A surface Ti atom (bonded to 5 N, and to Br of the adsorbate; level with the adsorbate-free surface's top heavy atom; one of 4 alike) beside intact adsorbed SiBr4 on clean (100) surface of TiN (adsorbed at a surface density of 0.86 × 10¹⁴ per cm²) was studied in r2SCAN ΔSCF on r2SCAN+rVV10 geometries (remark: its lab check passed, but had no case like this; partly dissociated, with a bond stretched by over 18%; at best metastable, as a reacted form is lower), where its Ti 2p3/2 binding energy shift relative to the substrate peak equals 0.20 eV, its Ti 2p3/2 initial-state shift vs. the substrate line equals 0.28 eV and its final-state (screening) contribution to the Ti 2p3/2 binding energy shift from the substrate line equals -0.08 eV.